First-principles data

Compound; Symmetry; Method; Remark; Formation energy per atom [eV atom⁻¹]
Ga3Al5Sb8; No. 160; HSE06 hybrid DFT; -; -0.27
Pd4Cu5; No. 71; r²SCAN+SOC; doubtful: it includes the strain energy of another functional's geometry; -0.09
HgZnTe2; No. 122; SevenNet-0 (machine-learned potential); -; -0.34
Nb2ZrVB3; No. 8; GGA-PBEsol; -; -0.39
Ag2In4AsPTe4; No. 21; BEEF-vdW; -; -0.24
Mg3Y3PtCu2; P-62m; MS-B86bl; -; -0.45
Cd4HgS2Te2Se; No. 8; PET-OMAD-S (machine-learned potential); -; -0.43
Sc5MoN6; No. 12; GGA-PBEsol; -; -1.84